DFT results

ordered Hf0.25Zr0.75O2 [I-42m], Y incorporated on the Zr sublattice (Y_Zr) (site 1 of 2), 1 of 12 replaced
functional: GGA-PBEsol
substitution energy: 2.28 eV

WGe2 [Immm], Hf substituting for W, under +0.8% of biaxial strain in the (100) plane, 1 in 9
functional: SevenNet-0 (machine-learned potential)
substitution energy: -1.03 eV

RuCuAl12 [Amm2], Ga substituting for Al (next to 9 Al and 2 Ru), 1 in 48
functional: GGA-PBEsol
substitution energy: 0.19 eV

TaWS2Se2 [P-6m2], Nb incorporated on the Ta sublattice (Nb_Ta), 1 of 4 replaced
functional: r²SCAN
remark: doubtful: it includes the strain energy of another functional's geometry
substitution energy: 0.05 eV

FeNiAs4 [R-3m], Ge incorporated on the As sublattice (Ge_As) (4-fold site), 1 of 16 replaced
functional: GGA-PBEsol
substitution energy: -0.06 eV

AlPO4 [I-4], Si substituting for Al, 1 in 5
functional: r2SCAN+rVV10
substitution energy: 4.97 eV

SiC7 [P-42m], H incorporated on the C sublattice (H_C) (site 1 of 3), +0.8% (001) epitaxial strain, dopant fraction 1/28
functional: GGA-PBE
substitution energy: 0.53 eV

ordered Cd0.5Mg0.5Te [P3m1], Br incorporated on the Te sublattice (Br_Te) (next to 1 Cd and 3 Mg), 1 of 18 replaced
functional: MACE-MPA-0 (machine-learned potential)
substitution energy: -0.19 eV

FePb2TaO6 [Fm-3m], Ca incorporated on the Fe sublattice (Ca_Fe), 1 of 4 replaced
functional: WC
remark: doubtful: it includes the strain energy of another functional's geometry
substitution energy: -1.74 eV

SnGe4Se2Te3 [Cm], As incorporated on the Se sublattice (As_Se) (site 2 of 2), 1 of 6 replaced
functional: GGA-PBE
remark: doubtful: it includes the strain energy of another functional's geometry
substitution energy: 0.81 eV

chalcopyrite CuInSe2 [I-42d], Hg substituting for In, 1 in 8
functional: PET-OMat-S (machine-learned potential)
substitution energy: 0.93 eV

MoSSe [Cm], P incorporated on the S sublattice (P_S) (site 4 of 4), 1 of 8 replaced
functional: r²SCAN
remark: doubtful: it includes the strain energy of another functional's geometry
substitution energy: 1.70 eV

TiNbCo4 [F-43m], Ru incorporated on the Co sublattice (Ru_Co), 1 of 16 replaced
functional: MACE-MPA-0 (machine-learned potential)
substitution energy: 0.07 eV

TaNb2CN2 [P-6m2], W incorporated on the Nb sublattice (W_Nb), 1 of 8 replaced
functional: GGA-PBEsol
substitution energy: 0.50 eV

ordered W0.25Mo0.75S2 [Pmm2], P incorporated on the S sublattice (P_S) (site 3 of 4), 1 of 16 replaced
functional: GGA-PBE
remark: doubtful: it includes the strain energy of another functional's geometry
substitution energy: 1.71 eV

MgZnO2 [C2/m], N substituting for O (next to 3 Mg and 3 Zn), 1 in 16
functional: LDA
remark: doubtful: it includes the strain energy of another functional's geometry
substitution energy: 4.87 eV

FeCoB [Fmmm], Zn substituting for Fe, 1 in 12
functional: PET-OMat-S (machine-learned potential)
substitution energy: 1.07 eV

ordered CdS0.5Se0.5 [P3m1], Cu incorporated on the Cd sublattice (Cu_Cd) (next to 1 S and 3 Se), 1 of 18 replaced
functional: LDA
remark: doubtful: it includes the strain energy of another functional's geometry
substitution energy: 1.52 eV

InBr [Cmcm], S substituting for Br, 1 in 12
functional: GGA-PBE
remark: doubtful
substitution energy: 1.41 eV

thortveitite-type scandium pyrosilicate, Hf incorporated on the Sc sublattice (Hf_Sc), 1 of 6 replaced
functional: PET-OMat-S (machine-learned potential)
substitution energy: 0.96 eV

Sn2Si3C4Ge [Cm], B incorporated on the C sublattice (B_C) (site 4 of 4), 1 of 12 replaced
functional: MACE-MPA-0 (machine-learned potential)
substitution energy: -0.43 eV

Pb3BrI5 [P3m1], Te incorporated on the I sublattice (Te_I) (site 1 of 5), 1 of 20 replaced
functional: SevenNet-0 (machine-learned potential)
remark: doubtful: it includes the strain energy of another functional's geometry
substitution energy: 1.22 eV

YScN2 [P3m1], Pb incorporated on the Y sublattice (Pb_Y) (site 1 of 3), 1 of 9 replaced
functional: SevenNet-l3i5 (machine-learned potential)
substitution energy: 5.61 eV

Sn3S2Se4 [Cm], I incorporated on the S sublattice (I_S) (site 1 of 2), 1 of 6 replaced
functional: PBE+D3(BJ)
substitution energy: 0.11 eV